DFT results

InGaZnO4 (amorphous, low density, 5.53 g/cm³), O atom (bonded to 2 In, 1 Ga and 1 Zn; 3.16 Å from the defect) at an O vacancy holding two H (charge 0; as two H on metals; the missing O was bonded to 2 In and 2 Zn; nearest metals In at 2.0 Å, Zn at 2.2 Å, In at 2.3 Å, Zn at 2.5 Å and Zn at 3.5 Å) by LAK on r2SCAN geometries (remark: such values missed their lab check; a learned potential made the glass) -> quadrupole coupling C_Q of ¹⁷O 1.44 MHz
amorphous In-Ga oxide (In:Ga = 3:1), O atom (bonded to 1 In and 2 Ga; 3.52 Å from the defect) at interstitial H (charge -1; as a hydroxyl; nearest metals Ga at 2.5 Å, Ga at 2.5 Å, In at 2.5 Å, In at 2.6 Å and In at 2.7 Å) by DFT (r2SCAN) (remark: such values missed their lab check; a learned potential made the glass; metals trap two of the electrons, and in HSE06 such forms are almost never as stable as charge +1) -> quadrupole coupling C_Q of ¹⁷O 4.64 MHz, field-gradient asymmetry η 0.23
amorphous 2:1:1 indium-gallium-zinc oxide, O atom (bonded to 2 In, 1 Ga and 1 Zn; 3.46 Å from the defect) at an O vacancy (charge +2; the missing O was bonded to 1 In, 1 Ga and 1 Zn; nearest metals Ga at 2.1 Å, Zn at 2.1 Å, In at 2.3 Å, In at 3.7 Å and In at 3.8 Å) by LAK on r2SCAN geometries (remark: such values missed their lab check; a learned potential made the glass) -> quadrupole coupling C_Q of ¹⁷O 1.41 MHz
amorphous indium-gallium oxide (1:2 In:Ga), O atom (bonded to 2 In and 1 Ga at 2.01 to 2.11 Å), no defects, quench #1 by r2SCAN with semicore states (remark: such values missed their lab check; a learned potential made the glass) -> quadrupole coupling C_Q of ¹⁷O 5.14 MHz
amorphous 5:1:3 indium-gallium-zinc oxide, O atom (bonded to 2 In, 1 Ga and 1 Zn; 2.54 Å from the defect) at interstitial H (charge -1; as H on metal; nearest metals In at 1.8 Å, Ga at 2.0 Å, Ga at 2.6 Å, Zn at 2.8 Å and In at 3.4 Å) by HSE06 on r2SCAN geometries (remark: such values missed their lab check; a learned potential made the glass; usually not the lowest form at this charge) -> quadrupole coupling C_Q of ¹⁷O 2.67 MHz
In2O3 in the amorphous phase, O atom (bonded to 4 In; 2.79 Å from the defect) at interstitial H (charge -1; as a hydroxyl; nearest metals In at 2.6 Å, In at 2.7 Å, In at 3.0 Å, In at 3.1 Å and In at 3.2 Å) by HSE06 on r2SCAN geometries (remark: such values missed their lab check; a learned potential made the glass; it may ionize in a larger cell; metals trap two of the electrons, and in HSE06 such forms are almost never as stable as charge +1; includes a lasting rearrangement of the glass) -> quadrupole coupling C_Q of ¹⁷O 1.94 MHz
amorphous In-Ga-Zn oxide (In:Ga:Zn = 4:2:3), O atom (bonded to 1 In and 2 Zn at 1.86 to 2.06 Å), defect-free, quenched sample 3 by HSE06 on r2SCAN geometries (remark: such values missed their lab check; a learned potential made the glass; the sign means little, as η is near 1) -> quadrupole coupling C_Q of ¹⁷O -3.72 MHz
Ga2O3 in the amorphous phase, O atom (bonded to 3 Ga at 1.83 to 1.95 Å) (the higher in coupling of 2 such), no defects, quench #1 by LAK on r2SCAN geometries (remark: such values missed their lab check; a learned potential made the glass) -> quadrupole coupling C_Q of ¹⁷O 4.10 MHz
amorphous In-Ga oxide (In:Ga = 1:1), O atom (bonded to 4 In; to 3 In and 1 Ga without the defect; 3.38 Å from the defect) at interstitial H (charge -1; as a hydroxyl; nearest metals Ga at 2.4 Å, In at 2.6 Å, In at 2.7 Å, Ga at 2.8 Å and Ga at 2.9 Å) by LAK on r2SCAN geometries (remark: such values missed their lab check; a learned potential made the glass; the structure isn't a minimum in HSE06; metals trap two of the electrons, and in HSE06 such forms are almost never as stable as charge +1; includes a lasting rearrangement of the glass; the sign means little, as η is near 1) -> quadrupole coupling C_Q of ¹⁷O -2.47 MHz
amorphous 2:2:1 indium-gallium-zinc oxide, O atom (bonded to 4 In; to 3 In without the defect; 2.91 Å from the defect) at interstitial H (charge -1; as H on metal; nearest metals In at 1.9 Å, In at 1.9 Å, Zn at 3.0 Å, Ga at 3.3 Å and In at 3.4 Å) by DFT (r2SCAN) (remark: such values missed their lab check; a learned potential made the glass; usually not the lowest form at this charge) -> quadrupole coupling C_Q of ¹⁷O 3.85 MHz, field-gradient asymmetry η 0.72
amorphous 3:1:1 indium-gallium-zinc oxide, O atom (bonded to 4 In at 2.13 to 2.35 Å), no defects, quench #3 by LAK on r2SCAN geometries (remark: such values missed their lab check; a learned potential made the glass) -> quadrupole coupling C_Q of ¹⁷O -0.94 MHz
amorphous 1:3:6 indium-gallium-zinc oxide, O atom (bonded to 1 Ga and 3 Zn; 3.98 Å from the defect) at interstitial H (charge -1; as a hydroxyl; nearest metals Ga at 2.4 Å, Zn at 2.6 Å, In at 2.7 Å, In at 2.7 Å and Zn at 3.0 Å) by LAK on r2SCAN geometries (remark: such values missed their lab check; a learned potential made the glass; metals trap two of the electrons, and in HSE06 such forms are almost never as stable as charge +1) -> quadrupole coupling C_Q of ¹⁷O -2.31 MHz